With PBEsol, we obtain for orthorhombic Co1 Nb1 Ta1 (Fmmm) a volume of 15.1 Å³ per atom. With PET-OMat-S (machine-learned potential), we obtain for germanium-site gallium (Ga_Ge) in orthorhombic Cu2 Ge1 Se4 Sr1 (Ama2) (substitution level 1/4) a substitution energy of -0.64 eV. With r2SCAN, we obtain for a (010) slab of orthorhombic Cr5 Fe3 (Cmmm) (slab thickness = 5.9 Å) (remark: doubtful) a mean distance to the nearest neighbour of 2.421 Å, a distance between the film's outermost nuclei of 4.242 Å and a shortest distance between two atoms of 2.346 Å. Calculations on a (100) slab of tetragonal Au1 Cu1 Si2 Y1 (I-4m2) (slab thickness = 8.1 Å) with r2SCAN+SOC (remark: doubtful: it includes the strain energy of another functional's geometry) yield a surface energy of 1.53 J/m². With r2SCAN, we obtain for orthorhombic Be2 Cd5 Ga1 Se8 (I222) (dopants on mutually distant sites) a shortest distance between the two Ga atoms of 5.908 Å. With PET-OMat-S (machine-learned potential), we obtain for a (101) slab of tetragonal Bi2 Ca1 Rh1 (P4/nmm) (slab thickness = 8.2 Å) a surface energy of 0.41 J/m². Calculations on a sheet of Cl4 Na1 O1 Ta1 with r2SCAN yield a calculated widest gap near the Fermi level of 3.338 eV and a calculated gap between filled and empty levels of 3.338 eV. Calculations on orthorhombic Co1 Cu1 Mn2 Zn4 (Pmmm) with PBEsol yield a volume of 12.4 Å³ per atom. Calculations on Ga substituting for Zn in AuCu2Zn (P4/mmm) (1 in 8) with r2SCAN+SOC yield a density of states within about 0.4 eV of the Fermi level of 0.298 states/eV per atom. Calculations on a neutral barium vacancy (V_Ba) (4-fold site) in trigonal Ag1 Ba2 (P31m) (27 atoms/cell) with PBEsol yield a mean outward shift of the defect site's first shell of neighbours of 0.191 Å and a largest shift of a host atom of 0.837 Å. Calculations on hafnium-site copper (Cu_Hf) in tetragonal SrHfO3 (substitution level 1/6) with r2SCAN (remark: doubtful) yield a substitution energy of 11.37 eV. With LDA, we obtain for a (101) film of FeAu4 (about 8 Å thick ({551} on the underlying cubic axes)) a magnetic moment of 0.62 μB per atom. Calculations on tetragonal Al1 V3 (P4/mmm) with PBEsol yield a density of states within about 0.2 eV of the Fermi level of 0.731 states/eV per atom and a mean Fermi velocity of 2.890 10⁵ m/s. Calculations on a neutral Cr interstitial in CrCdO6I (P312) (27-atom cell) with N12-SX (remark: not the ground state) yield a calculated widest gap near the Fermi level of 1.693 eV, a calculated gap between filled and empty levels of 1.016 eV, a net spin moment of the cell of 9 μB and a largest spin moment on one atom of 2.673 μB. With PBEsol, we obtain for orthorhombic Au1 Cu1 La1 Pt1 (Cmc2_1) a volume of 19.5 Å³ per atom. With HSE06, we obtain for a (100) slab of tetragonal As5 Hf1 La4 (I4) (slab thickness = 4.7 Å) a density of states within about 0.2 eV of the Fermi level of 0.512 states/eV per atom. With PBEsol, we obtain for a (110) slab of orthorhombic Cr3 V1 (Cmcm) (slab thickness = 9.3 Å) a work function of 4.04 eV. Calculations on KLi2SbSe4 (I-42m) with r2SCAN yield a hole mass (harmonic mean over directions) of 1.745 m_e. Calculations on a sheet of monoclinic Hf1 S6 V1 Zr1 (Cm) (2 layers thick) with r2SCAN+D3(BJ)-ATM yield a magnetic moment of 0.11 μB per atom. With r2SCAN, we obtain for the (100) surface of WTaAs3 (C2/m) (11.0 Å film) a surface energy of 0.67 J/m². With PBEsol, we obtain for trigonal Co4 Ir1 Pt1 (P-3m1) an elastic constant C13 of 133.3 GPa, an elastic constant C33 of 451.7 GPa, an elastic constant C44 of 106.8 GPa, a largest spin moment on one atom of 1.811 μB, a Poisson's ratio (Hill average) of 0.281 and a longitudinal speed of sound in a polycrystal of 5.536 km/s. Calculations on Cr substituting for Fe in MnFe (P-6m2) (1 in 18) with r2SCAN yield a substitution energy of 0.03 eV. Calculations on a (100) slab of monoclinic Al5 Co1 Ni4 (C2/m) (slab thickness = 11.7 Å) with r2SCAN yield a mean distance to the nearest neighbour of 2.400 Å, a distance between the film's outermost nuclei of 10.38 Å and a shortest distance between two atoms of 2.311 Å. Calculations on the (10-10) surface of FeCoSi (P-62m) (5.1 Å film) with PBEsol yield a density of states within about 0.2 eV of the Fermi level of 1.266 states/eV per atom, a spin polarisation near the Fermi level of -64.39 % and a largest spin moment on one atom of 2.330 μB.